When a W atom (in F4W; bonded to 4 F, and to 2 N of the surface) of reacted WF6 (split into F4W (on N) and 2 × F (on Si)) on clean β-Si<sub>3</sub>N<sub>4</sub>(10-10) slab (adsorbate coverage of 0.76 per nm²) is calculated with HSE06 ΔSCF on r2SCAN+rVV10 geometries (remark: not checked against measurements; other products may be lower; less sure, as electrons probably drifted into a level that the hole pulls down; less sure for a transition metal in a compound), the shift in W 4f7/2 core ionisation energy relative to tungsten attached to 6 F in WF<sub>6</sub> gas is -4.09 eV.
When the band of the scissor of CH2 bonded to two C (mixed with the antisymmetric deformation of CH3 bonded to O; one mode per cell) at the reacting site after the step Si-H* + Si(nPr)(OMe)3 → Si-Si(nPr)(OMe)2* + MeOH on H/Si(100)-(2×1) at 1 ML coverage (one H on each dimerized Si) (in-plane cell area of 1.2 nm²) is calculated with DFT-PBEsol (remark: not checked against measurements; the product may have lower forms), the IR intensity per cell with the field normal to the surface is 0.3 km/mol.
When the reaction H2O2* → 2 OH* on Mo(110) precovered with 4.5 N(CH3)2 per nm² (1.12 nm² cell) is calculated with optB88-vdW//rev-vdW-DF2 (remark: the same calculation in rev-vdW-DF2 missed its lab check on clean surfaces' barriers; the layer rearranges into a higher form than its reference, and a lower one may exist; any barrier to entering the layer is left out; only an estimate, as no saddle converged; the top lies below the separated reactants or products), the transition-state energy relative to the gas-phase reactant is -0.52 eV.
When an interstitial Ag atom in GaN (charge +2, spin 1/2, about Cs symmetry, nucleus: N with 4 Ga at 1.94 to 1.95 Å, 2.76 Å from the atom with the most spin) is calculated with DFT-HSE06, the isotropic ¹⁴N hfcc is 7.12 MHz, the axial part b of the ¹⁴N hyperfine interaction (A∥ = a<sub>iso</sub> + 2b) is 3.14 MHz, the ¹⁴N quadrupole coupling constant e²qQ/h is 0.26 MHz, the EFG asymmetry (V<sub>xx</sub> − V<sub>yy</sub>)/V<sub>zz</sub> is 0.34, the ∫(ρ↑ − ρ↓) dV over the atom's Voronoi cell is 0.056 electrons and the l = 0 projected spin population in the atom's PAW sphere is 0.003 electrons.
We ran LAK on r2SCAN geometries on an O atom (bonded to 3 In and 1 Ga; 2.99 Å from the defect) at an O vacancy with one H 2.0 Å away (charge -1; as H on metal; the missing O was bonded to 3 In; the metals nearest to the vacant site are In at 1.7 Å, In at 1.7 Å, In at 2.2 Å, Ga at 3.6 Å and Ga at 3.6 Å) in amorphous indium gallium zinc oxide with an atomic ratio of In:Ga:Zn = 3:1:2 (remark: such values missed their lab check; a learned potential made the glass; metals trap two of the electrons, and in HSE06 such forms are almost never as stable as charge +1; the sign means little, as η is near 1) and found that its ¹⁷O NMR quadrupolar coupling parameter C_Q is 1.51 MHz.
When an O atom (neighbours Zn at 2.00 Å (which has 4 O), In at 2.10 Å (6 O), In at 2.17 Å (3 O); 2.48 Å from the defect) at an O vacancy with one H 2.7 Å away (charge -1; as H on metal; the missing O was bonded to 4 In; the metals nearest to the vacant site are In at 1.9 Å, In at 2.3 Å, In at 2.6 Å, In at 2.7 Å and In at 2.8 Å) in amorphous In-Ga-Zn oxide (In:Ga:Zn = 3:1:1) is calculated with LAK ΔSCF on r2SCAN geometries (remark: not checked against measurements; a learned potential made the glass; it may ionize in a larger cell; metals trap two of the electrons, and in HSE06 such forms are almost never as stable as charge +1; without the cell's charged background, about 0.2 eV higher per unit of positive charge), the XPS chemical shift ΔE<sub>b</sub> of the O 1s level relative to its mean in the defect-free film is -0.98 eV.
When aqueous [CoI2(H2O)4] (octahedral, quartet) is calculated with ωB97M-V/SMD//B3LYP-D4 with 12 explicit outer waters, the total IAO charge on the outer water molecules is 0.25 e.
We ran DFT-r2SCAN on an O vacancy with added 2 H near the interface of SiO2 on Si(001) (model 3) (Si side of interface 1, d = 0.3 Å) (remark: one site in one model; not checked against measurements) and found that its passivation energy gain relative to 2 free H atoms (positive = bound), for charge 0 both with and without the added atoms is 5.10 eV, its binding energy relative to 2 free H atoms (positive if bound), Fermi level at the VBM of Si is 5.10 eV, its E<sub>b</sub>(2 H), free-atom reference, positive if bound, E<sub>F</sub> = E<sub>VBM</sub> + E<sub>g</sub>/2 of Si is 5.10 eV and its binding energy relative to 2 free H atoms (positive if bound), Fermi level at the CBM of Si is 5.10 eV.
When a substitutional Ir impurity at the Ga site in GaAs (lowest-energy configuration for each charge state) is calculated with DFT-r2SCAN (remark: the spin is unsure), the relaxation volume in charge state 0 is -1.9 Å3, the lowest (most negative or least positive) strain derivative of the formation energy among defect orientations, (001) biaxial tension, q = 0 is -56 meV/%, the maximum dE_f/dε over defect orientations for biaxial tensile strain in the (001) plane, charge state 0 is 43 meV/%, the dE_f/dε for uniaxial stress ∥ [110] (ε > 0 in tension, q = 0, min. over orientations) is -28 meV/% and the highest slope of formation energy vs. tensile strain among defect orientations, uniaxial stress along [110], charge 0 is 21 meV/%.
When the reaction of the F⁻ anion with Al(NH<sub>2</sub>)<sub>2</sub>(NH<sub>3</sub>)–NHAl(NH<sub>2</sub>)<sub>2</sub>(NH<sub>3</sub>) (model compound for AlN) that cleaves the Al–N linkage in water (3 additional explicit water molecules, 1 M etchant, pathway in which the metal first binds the incoming group) is calculated with ωB97M-V/SMD//B3LYP-D4 (remark: this method missed its lab check; the metal has fewer neighbors than in many solids, so may react far more easily than its film; the metal may hold too few waters; ωB97M-V's barriers on metals are below measured ones; forms with a further bridge, which can be much lower, were left out), the largest free energy barrier at 25 °C measured from the reactants or any preceding minimum is 63.2 kJ mol⁻¹ and the log10 of the Eyring rate constant per bond (s⁻¹) at 25 °C and 1 M etchant is 1.7.
We ran r2SCAN on HSE06 geometries on the N self-interstitial complexed with the N self-interstitial in AlN (charge +1, spin 1/2, about C1 symmetry, nucleus: N with 1 N at 1.40 Å and 3 Al at 1.88 to 1.93 Å, 1.4 Å from the atom with the most spin) and found that its ¹⁴N quadrupole coupling constant e²qQ/h is 5.15 MHz and its ∫(ρ↑ − ρ↓) dV over the atom's Voronoi cell is 0.058 electrons.
We ran detailed balance with unit sticking on optB88-vdW//rev-vdW-DF2 on NiCl2 adsorbed on Al-terminated NiAl(100) (remark: the same calculation in rev-vdW-DF2 missed its lab check on binding energies) and found that its common logarithm of the desorption rate coefficient k<sub>des</sub> in s⁻¹ at 200 °C is -41.2, its common logarithm of the desorption rate coefficient k<sub>des</sub> in s⁻¹ at 300 °C is -31.0 and its common logarithm of the desorption rate coefficient k<sub>des</sub> in s⁻¹ at 400 °C is -23.9.
We ran DFT-HSE06 on a substitutional Mg impurity at the Al site complexed with a substitutional F impurity at the O site in theta-Al<sub>2</sub>O<sub>3</sub> (lowest-energy configuration for each charge state) (remark: the supercell may bias an open shell's anisotropy; not checked against measurements) and found that its ΔE^f (q = +1, E<sub>F</sub> = E<sub>v</sub>, hydrostatic, ΔV/V<sub>0</sub> = -1.5%) is 130 meV, its ΔE^f (q = +1, E<sub>F</sub> = E<sub>v</sub>, hydrostatic, ΔV/V<sub>0</sub> = +1.5%) is -133 meV, its E<sub>form</sub>(ε<sub>biax</sub> = -2%) − E<sub>form</sub>(ε<sub>biax</sub> = 0), (001) plane, q = +1, E<sub>F</sub> = E<sub>V</sub> is 267 meV, its E<sub>form</sub>(ε<sub>biax</sub> = +2%) − E<sub>form</sub>(ε<sub>biax</sub> = 0), (001) plane, q = +1, E<sub>F</sub> = E<sub>V</sub> is -285 meV, its formation energy relative to the unstrained crystal at -1% strain under [100] uniaxial stress, charge +1, Fermi energy at the valence band edge is 23 meV and its formation energy relative to the unstrained crystal at +1% strain under [100] uniaxial stress, charge +1, Fermi energy at the valence band edge is -24 meV.
When the third transition state in the aqueous oxidation of the Si-C bond of SiF3-CH2SiH3 (a cluster model of SiC or SiCO) by H2O2 with F⁻ (3 further explicit waters, etchant at 1 mol/L, its parts already together, multistep oxidation; at this point: C-O forms, Si-C breaks and O-O breaks) is calculated with ωB97M-V/SMD//B3LYP-D4 (remark: probably too high, as this functional overestimates saddles with a long O-O bond), the Wiberg bond index of the Si–C bond to the leaving group is 0.51, the IAO charge on the central Si atom is 1.91 e and the q<sub>IAO</sub>(leaving C) is -1.02 e.
We ran r2SCAN+rVV10 on a (001)-oriented rock-salt MgO/BeO superlattice (3/1 stacking of cation planes, fully relaxed cell, P21 symmetry, pseudocubic setting a ≤ b) (remark: this method missed its lab check; functionals give different space groups) and found that its a-axis soft-mode contribution normalized to the a-axis ionic dielectric constant is 0.20 and its fractional soft-mode contribution to ε<sub>ion</sub> along b is 0.43.
We ran transition-state theory on r2SCAN+rVV10 on a single Co adatom on Al(111) with 0.25 ML Ga substituted into the top layer (remark: not checked against measurements; the adatom is metastable, as it's lower once it enters or rearranges the surface; functionals disagree on its spin; the added element's arrangement is assumed; the prefactor is assumed, and may be tenfold off; only a scale, as the barrier is under 3 kT) and found that its rate per path of the adatom exchange mechanism with a surface-layer atom at 250 °C is 1.9e+11 s⁻¹ and its rate per path of the adatom exchange mechanism with a surface-layer atom at 400 °C is 3.7e+11 s⁻¹.